We ran HSE06 on a Hf dopant on an Al site adjacent to a Mg dopant on an Al site in w-AlN (charge +1, spin 1/2, about Cs symmetry, nucleus: Mg with 4 N at 1.99 to 2.18 Å, part of the defect, 2.18 Å from the atom with the most spin) (remark: the isotropic part lacks core polarization) and found that its ²⁵Mg A-tensor eigenvalue closest to zero is 3.36 MHz, its principal value of A(²⁵Mg) with the second-largest magnitude is 9.97 MHz and its ²⁵Mg principal hyperfine coupling constant of largest magnitude is 10.0 MHz.

We ran HSE06 on a Ge dopant on a Si site adjacent to a Mg dopant on a Si site in β-N$_{4}$Si$_{3}$ (charge -1, spin 1/2, about Cs symmetry, nucleus: Mg with 4 N at 1.92 to 2.00 Å, part of the defect, 2.0 Å from the atom with the most spin) (remark: the isotropic part lacks core polarization) and found that its ²⁵Mg A-tensor eigenvalue closest to zero is 2.51 MHz, its principal value of A(²⁵Mg) with the second-largest magnitude is 3.02 MHz and its ²⁵Mg principal hyperfine coupling constant of largest magnitude is 3.09 MHz.